formula & space group & functional & result \\
\hline
orthorhombic Sr4Zn3Si & Pmm2, #25 & r²SCAN & average Bader charge of Sr 1.26 e; average Bader charge of Zn -1.12 e; average Bader charge of Si -1.69 e \\
monoclinic Pt3Sn2Ge2 & C2/m, #12 & r²SCAN & average Bader charge of Pt -0.92 e; average Bader charge of Sn 0.70 e; average Bader charge of Ge 0.68 e \\
orthorhombic RaYAuSe3 & Cmcm, #63 & r2SCAN+rVV10 & average Bader charge of Ra 1.49 e; average Bader charge of Y 1.97 e; average Bader charge of Au -0.23 e; average Bader charge of Se -1.08 e \\
orthorhombic La5Ag2N2 & Ima2, #46 & r2SCAN+rVV10 & average Bader charge of La 1.41 e; average Bader charge of Ag -1.72 e; average Bader charge of N -1.81 e \\
orthorhombic Y2NbCo2 & Immm, #71 & r²SCAN & average Bader charge of Y 1.48 e; average Bader charge of Nb -0.15 e; average Bader charge of Co -1.41 e \\
CsNaSe & P4/nmm & r2SCAN+rVV10 & average Bader charge of Cs 0.73 e; average Bader charge of Na 0.82 e; average Bader charge of Se -1.55 e \\
orthorhombic Ca3PbS4 & Pmmm, #47 & r²SCAN & average Bader charge of Ca 1.53 e; average Bader charge of Pb 1.05 e; average Bader charge of S -1.41 e \\
BaMg2Ag2 & I4/mmm & r²SCAN & average Bader charge of Ba 1.23 e; average Bader charge of Mg 0.93 e; average Bader charge of Ag -1.54 e \\
tetragonal CaPd4Ge2 & P42/mnm, #136 & r²SCAN & average Bader charge of Ca 1.43 e; average Bader charge of Pd -0.42 e; average Bader charge of Ge 0.13 e \\
monoclinic La4CNF2 & P2/m, #10 & r²SCAN & average Bader charge of La 1.44 e; average Bader charge of C -2.08 e; average Bader charge of N -1.86 e; average Bader charge of F -0.91 e \\
tetragonal Hf2Co2Ir2GaAl & P-4m2, #115 & r²SCAN & average Bader charge of Hf 1.67 e; average Bader charge of Co -0.41 e; average Bader charge of Ir -2.33 e; average Bader charge of Ga 0.32 e; average Bader charge of Al 1.82 e \\
orthorhombic La3GeC & Pmc21, #26 & r²SCAN & average Bader charge of La 1.35 e; average Bader charge of Ge -2.02 e; average Bader charge of C -2.02 e \\
CaPd5Au7 & Imm2 & r²SCAN & average Bader charge of Ca 1.53 e; average Bader charge of Pd -0.04 e; average Bader charge of Au -0.19 e \\
NaTlPuCl6 & P-31c & r2SCAN+U & average Bader charge of Na 0.89 e; average Bader charge of Tl 0.82 e; average Bader charge of Pu 2.31 e; average Bader charge of Cl -0.67 e \\
MgNi9In2 & R-3m & r²SCAN & average Bader charge of Mg 1.64 e; average Bader charge of Ni -0.31 e; average Bader charge of In 0.58 e \\
orthorhombic SrCa5 & Cmmm, #65 & r²SCAN & average Bader charge of Sr 0.88 e; average Bader charge of Ca -0.18 e \\